Calculated properties

We ran r2SCAN+rVV10 on InS6Sc3 in I41/amd, tetragonal (metal: Al, role: anode) and found that its mean discharge potential against aluminum with a lower cut-off of 0.05 V is 0.34 V, its aluminum storage capacity with a lower cutoff voltage of 0.05 V is 243 mAh/g and its relative volume change upon reaction with aluminum down to 0.05 V is 0.00 %.